Simulation summary

Si–N bond cleavage in SiF3-NHSiH3 (silicon nitride cluster model) via acid hydrolysis with aqueous H3O⁺, 3 additional explicit water molecules, 1 M etchant, associative mechanism; ωB97M-V/SMD//B3LYP-D4 (remark: this method missed its lab check; probably too high, as the hydronium must stay beside the bond; ωB97M-V's Si-N barriers are far below those from measured etch rates); free energy of activation ΔG_act (25 °C, max. rise from reactants or any prior minimum) 52.9 kJ mol⁻¹; log10 of the Eyring rate constant per bond (s⁻¹) at 25 °C and 1 M etchant 3.5; dilute-limit log k at 25 °C (k = second-order Eyring rate constant per bond in M⁻¹ s⁻¹) 3.5
the reaction Mo(NH3)Br2* → Mo(HBr)(NH2)Br* on Mo/N-terminated β-Mo2N(001); r²SCAN+rVV10//rev-vdW-DF2 (remark: this method puts whole depositions too far uphill); ΔE_rxn (species adsorbed separately) 1.59 eV